single gas-phase pair of neutral Si and Cu atoms, interaction energy as a fraction of the bare internuclear repulsion, lowest state identified
functional: scalar-relativistic r2SCAN
remark: not checked against measurements
screening function χ at an internuclear separation of 1.8 Å: -0.000467
screening function χ at an internuclear separation of 2 Å: -0.000845

reaction Ir(acac)3(g) + 9/8 AlH3(N(CH3)3)(g) → Ir(s) + 9/8 AlH2(acac)(g) + 15/4 CH3CHO(g) + 33/16 C2H4(g) + 9/8 HCN(g), acac: acetylacetonate
functional: ωB97M-V with measured sublimation enthalpies
remark: this method missed its lab check
heat of reaction at 298 K (ΔH): 1.84 eV

pristine TiN(100), reaction Ru(EtCp)2 → C14H17Ru* + H* (by C-H scission, on the surface's metal atoms; Ru(EtCp)2 = bis(ethylcyclopentadienyl)ruthenium) at a full inhibitor layer of benzotriazole (bound by benzotriazole → C6H4N3* + ½ H2; 5.0 per nm²), less one molecule per cell,, A = 1.78 nm², P = 10 Pa
functional: transition-state theory on r2SCAN+rVV10
remark: not checked against measurements; from a constrained structure, not a true saddle; the final products' energy is unknown; with estimated vibrations
log10 of the net rate per site in s⁻¹ at 150 °C, ignoring competing reactions: -35.4
log10 of the net rate per site in s⁻¹ at 250 °C, ignoring competing reactions: -28.8
log10 of the net rate per site in s⁻¹ at 350 °C, ignoring competing reactions: -24.3

AlN, Ru at the Al position (Ru_Al), overall spin moment 1 μB when the defect charge is 0, 2 μB when it is -1
functional: HSE06
remark: the spin is unsure; such energies were too low in their lab check
vertical transition energy for radiative electron capture, initial charge state 0: 1.39 eV
optical ionization energy (vertical) for electron detrapping from charge -1: 2.84 eV
vertical PL energy, valence band hole captured by the defect at q = -1: 2.75 eV
E_opt (vertical), hole photoionization to the valence band from charge 0: 4.21 eV

MgO, pair made of an interstitial H atom and N at the O position (H_i–N_O), charge 0, C3v symmetry, local vibrational mode: the 2nd highest of 2, a bend or wag of H across its bond to N, 2-fold degenerate
functional: PBEsol at r2SCAN's lattice
harmonic frequency ω: 1210 cm-1

Si30C10O55H30 supercell representing OSG (SiCOH) with 1 terminal methyl per 3 Si, reaction Si-CH3 + H2 → Si-H + CH4 of one molecule with one Si-CH3 bond, average of 3 typical bonds
functional: rev-vdW-DF2 on r2SCAN+rVV10 geometries
remark: the same calculation in r2SCAN+rVV10 missed its lab check on reaction energies; the glass is a bond-switching model
reaction energy (relative to the gas-phase molecule and pristine glass, by-product in the gas phase, negative if exothermic): 0.01 eV

ZnO, Mn at the Zn position (Mn_Zn), overall spin moment 4 μB when the defect charge is +1, 5 μB when it is 0
functional: HISS
remark: such values missed their lab check
E_rel (q = +1, from the q = 0 geometry): 1.25 eV
Huang–Rhys S of the final charge state +1 after a vertical transition at the geometry of charge state 0: 20
accepting-mode phonon energy ħΩ for charge state +1, along the +1/0 configuration coordinate: 63 meV
E_rel (q = 0, from the q = +1 geometry): 1.39 eV
Huang–Rhys S of the final charge state 0 after a vertical transition at the geometry of charge state +1: 25
accepting-mode phonon energy ħΩ for charge state 0, along the +1/0 configuration coordinate: 54 meV

alpha-Ga2O3 in No. 167, interstitial Ta atom (Ta_i)
functional: HSE06
remark: a lower state may be missing; a further charge may be stable; this method missed its lab check
upper limit of the stable charge-state range: 5 e
minimum stable charge q_min: 0.00 e